Computed values

Crystal & Symmetry & System & Functional & Remark & Result \\
\hline
Y3Ni2MnAl3 & P-62m & spins parallel & WC & - & total magnetic moment per atom 0.3 μB per atom \\
MnWB & P4/mbm & on the lattice of MoWB & MACE-MPA-0 (machine-learned potential) & - & G_VRH 96.65 GPa; Young's modulus (Voigt–Reuss–Hill average) 230.5 GPa; elastic tensor component C11 259.8 GPa; elastic tensor component C12 71.08 GPa; elastic tensor component C13 59.89 GPa; elastic tensor component C33 227.4 GPa \\
CuGe2SSe2 & Imm2 & - & MACE-MPA-0 (machine-learned potential) & without LO-TO splitting & maximum zone-center phonon frequency (no LO-TO splitting) 171 cm⁻¹ \\
Hf3TiSe8 & R-3m & - & BEEF-vdW & - & average volume per atom 27 Å³/atom \\
VAu4 & C2/m & -2.4% biaxial strain in the (001) plane, other dimensions held & PBEsol+DMFT & - & maximum dynamically screened moment of a d shell in the paramagnetic state 2.402 μB; highest instantaneous on-site magnetic moment of the d electrons 2.858 μB \\
InAlMn2 & P4/mmm & - & r2SCAN & - & bulk modulus B_0 82 GPa \\
Fe2LaGe & P63/mmc & - & LDA & - & density of states within about 0.2 eV of the Fermi energy 0.816 states/eV per atom; spin polarisation near the Fermi level -10.47 %; highest spin moment of any atom 1.430 μB \\
Cu3AgSr4 & Pmm2 & uniaxial strain ε = -0.5% along [100] & r2SCAN & - & longest Cu bond length in the first coordination shell 2.681 Å; average transverse strain 0.182 % \\
CsH & Pm-3m & - & r2SCAN & - & electron effective mass 0.40 mₑ \\
PbHg3S2Se2 & Cmm2 & - & LAK & doubtful: it relaxed to a cell whose proportions differ from the given one's by over 8% & average volume per atom 31 Å³/atom \\
SnTa2S6 & C2/m & - & rVV10 & - & density of states within about 0.4 eV of the Fermi energy 0.151 states/eV per atom \\
Cu6Ba3SiGe2 & C2/m & - & HSE06 & - & calculated E_g 0.0 eV \\